## Na<sub>2</sub>HfSi<sub>2</sub>O<sub>7</sub> (P-1), Na-site vacancy, site 2i at 0.24 0.39 0.11
DD-RSH-CAM results
remark: further charges may be stable
donor level (+/0) above E<sub>v</sub>: 2.04 eV
donor ionization energy (+/0): 6.75 eV